Calculations on a 2-atom Ru cluster on bare C54-TiSi2(001) (lowest form found, including any reaction with the surface) with RPBE (remark: the same calculation in r2SCAN+rVV10 missed its lab check; it reacts with the surface, and a lower structure may well be missing; the thin slab distorts; the surface is metastable, as it has a lower form) yield an energy per atom relative to the bulk metal of -1.10 eV and a binding energy per atom against free atoms (positive if bound) of 7.08 eV.

With r²SCAN+rVV10, we obtain for Rh5 cluster adsorbed on the clean (-111) surface of monoclinic ZrO2 (most favorable adsorption geometry found, cluster unreacted with the surface) (remark: this method missed its lab check) an energy per atom relative to the bulk metal of 1.91 eV, a binding energy per atom against free atoms (positive if bound) of 3.88 eV and an energy to split into adsorbed clusters of 3 and 2 atoms of 2.16 eV.

Calculations on Pd_4 on clean distorted-cubic TaN(100) (most favorable adsorption geometry found, cluster unreacted with the surface) with r²SCAN+rVV10 (remark: this method missed its lab check; the slab's magnetism may be an artefact; this method wrongly makes the bulk metal magnetic; a soft, vacancy-free slab, unlike the real crystal) yield an energy per atom relative to the bulk metal of 0.61 eV.

Calculations on Al_2 on F-terminated TiN(111), F filling every site of the next N layer (most favorable adsorption geometry found, cluster unreacted with the surface) with RPBE (remark: the same calculation in r2SCAN+rVV10 missed its lab check; rests on an intact structure that is metastable against reacting with the surface; an idealized termination) yield an energy per atom relative to the bulk metal of 2.21 eV and a binding energy per atom against free atoms (positive if bound) of 0.95 eV.